Computed values

Calculations on Sr2AgSb (strontium silver antimonide) (Fm-3m, No. 225) with r²SCAN+rVV10 yield a Sr–Ag nearest-neighbor distance of 3.41 angstrom and a Sr–Sb nearest-neighbor distance of 3.41 angstrom.
Calculations on NiICl4 (C2/c, No. 15) with r²SCAN+U+rVV10 yield a Ni–Cl nearest-neighbor distance of 2.34 angstrom and an I–Cl nearest-neighbor distance of 2.48 angstrom.
Calculations on Fr2AgAsBr6 (Fm-3m) with r²SCAN+rVV10 yield an As–Br nearest-neighbor distance of 2.66 angstrom, an Ag–Br nearest-neighbor distance of 2.80 angstrom and a Fr–Br nearest-neighbor distance of 3.86 angstrom.
With r²SCAN, we obtain for Hf4InGaC2 (P-6m2) a Hf–C nearest-neighbor distance of 2.26 angstrom, a Hf–Ga nearest-neighbor distance of 2.94 angstrom and a Hf–In nearest-neighbor distance of 3.13 angstrom.
With r²SCAN, we obtain for the Ta-Ir-Zn compound TaIrZn (P-62m, No. 189) an Ir–Zn nearest-neighbor distance of 2.60 angstrom and a Ta–Ir nearest-neighbor distance of 2.71 angstrom.
Calculations on MnLuPO (Pmc21, No. 26) with r²SCAN yield a Mn–O nearest-neighbor distance of 2.08 angstrom, a Lu–O nearest-neighbor distance of 2.16 angstrom and a Mn–P nearest-neighbor distance of 2.45 angstrom.
Calculations on VO(H2PO2)2·H2O (C2/c) with r²SCAN+U+rVV10 yield a H–O nearest-neighbor distance of 0.97 angstrom, a H–P nearest-neighbor distance of 1.40 angstrom, a P–O nearest-neighbor distance of 1.52 angstrom and a V–O nearest-neighbor distance of 1.60 angstrom.
Calculations on the V-Pd-Pt compound VPd4Pt (P2/m, No. 10) with r²SCAN yield a V–Pd nearest-neighbor distance of 2.69 angstrom and a Pd–Pt nearest-neighbor distance of 2.71 angstrom.
Calculations on YAgIn5 (P4/mmm) with r²SCAN yield an Ag–In nearest-neighbor distance of 2.87 angstrom, a smallest indium–indium separation d_min of 3.09 angstrom and an Y–In nearest-neighbor distance of 3.23 angstrom.
Calculations on the Fe-Co-Rh compound Fe4Co3Rh (P4/mmm, No. 123) with r²SCAN yield a Fe–Co nearest-neighbor distance of 2.47 angstrom and a Fe–Rh nearest-neighbor distance of 2.52 angstrom.
Calculations on Rb6Mn3Cl14 (rubidium manganese chloride) (P3, No. 143) with r²SCAN+U+rVV10 yield a Mn–Cl nearest-neighbor distance of 2.30 angstrom and a Rb–Cl nearest-neighbor distance of 3.20 angstrom.
With r²SCAN, we obtain for Mn12N5 (manganese nitride) (P-31m, No. 162) a Mn–N nearest-neighbor distance of 1.99 angstrom.
With r²SCAN, we obtain for the Ti-Nb-Zn compound Ti3NbZn2 (Cmmm, No. 65) a Ti–Nb nearest-neighbor distance of 2.70 angstrom and a Ti–Zn nearest-neighbor distance of 2.75 angstrom.
Calculations on Nb2MnGa3 (R-3m) with r²SCAN yield a Mn–Ga nearest-neighbor distance of 2.51 angstrom and a Nb–Ga nearest-neighbor distance of 2.94 angstrom.
Calculations on Sc6MgTe2 (scandium magnesium telluride) (P-62m, No. 189) with r²SCAN yield a Sc–Mg nearest-neighbor distance of 2.84 angstrom and a Sc–Te nearest-neighbor distance of 2.96 angstrom.
Calculations on Ti2VSe4 (titanium vanadium selenide) (Cm, No. 8) with r²SCAN yield a Ti–Se nearest-neighbor distance of 2.49 angstrom and a V–Se nearest-neighbor distance of 2.54 angstrom.
With r²SCAN, we obtain for K3MnO3Se (R3c) a Mn–O nearest-neighbor distance of 1.67 angstrom, a Mn–Se nearest-neighbor distance of 2.33 angstrom and a K–O nearest-neighbor distance of 2.70 angstrom.
Calculations on the Ni-Cu-Zn compound Ni5CuZn4 (P4/mmm, No. 123) with r²SCAN yield a Ni–Cu nearest-neighbor distance of 2.44 angstrom and a Ni–Zn nearest-neighbor distance of 2.45 angstrom.
Calculations on Na2CeSnCl8 (P2/m) with r²SCAN+rVV10 yield a Sn–Cl nearest-neighbor distance of 2.59 angstrom, a Ce–Cl nearest-neighbor distance of 2.67 angstrom and a Na–Cl nearest-neighbor distance of 2.74 angstrom.
With r²SCAN, we obtain for Y2IrSi (yttrium iridium silicide) (Amm2, No. 38) an Ir–Si nearest-neighbor distance of 2.47 angstrom, an Y–Ir nearest-neighbor distance of 2.96 angstrom and an Y–Si nearest-neighbor distance of 3.00 angstrom.
With r²SCAN, we obtain for the Ta-Fe-Pt compound Ta2Fe3Pt4 (C2/m, No. 12) a Fe–Pt nearest-neighbor distance of 2.69 angstrom, a Ta–Pt nearest-neighbor distance of 2.72 angstrom and a Ta–Fe nearest-neighbor distance of 2.73 angstrom.
Calculations on Ag2PdCl6 (silver palladium chloride) (Pnnm, No. 58) with r²SCAN yield a Pd–Cl nearest-neighbor distance of 2.34 angstrom and an Ag–Cl nearest-neighbor distance of 2.61 angstrom.
Calculations on Sc2HfSi2 (scandium hafnium silicide) (P4/mbm, No. 127) with r²SCAN yield a smallest silicon–silicon separation d_min of 2.48 angstrom, a Sc–Si nearest-neighbor distance of 2.77 angstrom and a Hf–Si nearest-neighbor distance of 2.78 angstrom.
Calculations on the La-Mg-Co compound La2Mg2Co (P4/mmm, No. 123) with r²SCAN yield a La–Co nearest-neighbor distance of 2.60 angstrom, a Mg–Co nearest-neighbor distance of 2.61 angstrom and a smallest magnesium–magnesium separation d_min of 3.67 angstrom.